O vacancy in a TiN(001)/amorphous ZrO2/TiN(001) stack, 2.3 Å from the electrode's outer plane at interface 2, at a site bonded to 1 Ti + 3 Zr, 8.6×10¹³ per cm² by GGA-PBEsol (remark: one site in one model; the defect moves or rebonds away from this site) -> change in the electrode's Bader electron count caused by the defect 1.49
V_O in TiN(001)/m-HfO2(010)/TiN(001) with 3.7 additional O/nm², 4.7 Å from the electrode's outer plane at interface 1, in the monoclinic HfO2, at a site bonded to 3 Hf, 9.4×10¹³ per cm² by HSE (remark: one site in one model) -> change in the electrode's Bader electron count caused by the defect 1.13, shortest Hf-Hf distance across the vacancy 3.53 Å
an O vacancy in a stack of orthorhombic Hf0.5Zr0.5O2 between TiN(111) electrodes with 5.6 more O per nm², 3.9 Å from the electrode's outer plane at interface 1, in the orthorhombic Hf0.5Zr0.5O2, at a site bonded to 2 Hf + 1 Zr, 6.3×10¹³ per cm² by r²SCAN (remark: one site in one model) -> change in the electrode's Bader electron count caused by the defect -0.01, shortest Hf-Hf distance across the vacancy 3.28 Å
H on O's site in a stack of amorphous SiO2 between TiN(001) electrodes with 1.7 more O per nm², 2.0 Å from the electrode's outer plane at interface 1, at a site bonded to 2 Si + 1 Ti, 8.6×10¹³ per cm² by GGA-PBEsol (remark: one site in one model) -> change in the electrode's Bader electron count caused by the defect -0.40, Bader charge of the H atom -0.68 e